Calculated properties

When Ba₂CaRuSb₃ (P1) (compare: mixture) is calculated with RPBE against the same mixture relaxed again, the E_RPBE(compound) − E_RPBE(competing-phase mixture) is 73 meV atom⁻¹. We ran r2SCAN+rVV10 on the (101) surface of InSn2Sb (Pmmn) and found that its surface energy per unit area is 0.68 J/m^2.